First-principles data

Compound  System  Method  Remark  Isotropic ⁶⁷Zn hyperfine coupling a [MHz]  Axial ⁶⁷Zn hyperfine coupling b (A∥ = a + 2b) [MHz]
zinc oxide (ZnO)  Zn-site Co, charge +1, spin 2, about Cs symmetry, nucleus: Zn with 4 O at 1.96 to 2.02 Å, 3.24 Å from the atom with the most spin  r²SCAN on HSE06 geometries  the isotropic part lacks core polarization  0.36  0.35